Computed values

formula, symmetry, system, functional, result
Al2Co3Fe, P4/mmm, -, DFT-r2SCAN, r²SCAN adhesion energy per unit area on magnesium (0001) 2.12 J/m2; r²SCAN-calculated excess energy per unit area of the interface with Mg(0001) 0.94 J/m2; ratio of work of adhesion to work of cohesion for the interface with Mg(0001) (DFT-r2SCAN) 1.735
YMgGa, P-62m, -, DFT-r2SCAN, r²SCAN adhesion energy per unit area on magnesium (0001) 1.54 J/m2; ratio of work of adhesion to work of cohesion for the interface with Mg(0001) (DFT-r2SCAN) 1.26
CaLa5Te8, I-4, -, DFT-r2SCAN, r²SCAN adhesion energy per unit area on magnesium (0001) 0.46 J/m2
Al5Ni2Zr, I4/mmm, -, DFT-r2SCAN, r²SCAN adhesion energy per unit area on magnesium (0001) 1.75 J/m2; r²SCAN-calculated excess energy per unit area of the interface with Mg(0001) 0.61 J/m2; ratio of work of adhesion to work of cohesion for the interface with Mg(0001) (DFT-r2SCAN) 1.437
Al3Sc9O2, P-3m1, -, DFT-r2SCAN, r²SCAN adhesion energy per unit area on magnesium (0001) 1.87 J/m2; r²SCAN-calculated excess energy per unit area of the interface with Mg(0001) 0.10 J/m2; ratio of work of adhesion to work of cohesion for the interface with Mg(0001) (DFT-r2SCAN) 1.528
Zr3GeN, Cmcm, "partner: Mg(0001), face: (0 2 3)", DFT-r2SCAN, r²SCAN adhesion energy per unit area on magnesium (0001) 1.60 J/m2
Ru2PrSi2, I4/mmm, -, DFT-r2SCAN, r²SCAN adhesion energy per unit area on magnesium (0001) 1.81 J/m2; ratio of work of adhesion to work of cohesion for the interface with Mg(0001) (DFT-r2SCAN) 1.485